{"formula": "NaSr2AcTe2Se2", "sg": "P2/m", "case": "+1% uniaxial strain along [010]", "xc": "r2SCAN", "maximum first-shell Se–neighbour separation r_max [angstrom]": 3.378, "⟨ε_⊥⟩ [%]": -0.247}